Compound  Space group  Case  Method  Remark  Result  lab value
iridium  -  -1.5% (001) biaxial strain  r²SCAN  -  intrinsic resistivity at 300 K 4.3 micro-ohm cm  unstrained Ir (Fm-3m): resistivity 5.3 μΩ cm (293 K)
GaHgO₂  P6₃/mmc  -  GGA-PBEsol  -  atomic volume 13.0 Å³ per atom  -
gallium monophosphide  -  -  GGA-PBEsol  -  bulk modulus B 85 GPa  bulk modulus 89 GPa (cubic)
rock salt yttrium monoarsenide  -  -4.5% (001) biaxial strain  GGA-PBEsol  -  DOS within ~0.2 eV of EF 0.122 states/eV per atom; unscreened plasma energy averaged over polarisation directions 2.921 eV; ħω_p,c 2.796 eV; (ρλ)_avg over directions 44.99 10⁻¹⁶ Ω m²; ρ0λ within the basal plane 42.93 10⁻¹⁶ Ω m²; bulk resistivity × MFP, c direction 49.77 10⁻¹⁶ Ω m²  -
calcium carbodiimide  R-3m  (0001) biaxial strain, ε∥ = +1.6%, ε⊥ = 0  r²SCAN  -  electron effective mass m* 0.60 m_e  -
CuNiSn  I4mm  -  GGA-PBEsol  -  atomic volume 14.2 Å³ per atom  -
Mg3Al5  Amm2  -  EAM (force field)  doubtful: it relaxed to a cell whose proportions differ from the given one's by over 8%  atomic volume 19.0 Å³ per atom  -
L12 Pt3In  Pm-3m  -1.5% biaxial strain in the (001) plane, other dimensions held  LDA  -  DOS within ~0.2 eV of EF 0.689 states/eV per atom; ⟨vF⟩ 4.201 10⁵ m/s; strain energy 12.42 meV per atom; average in-plane stress (tensile positive) -8.656 GPa  -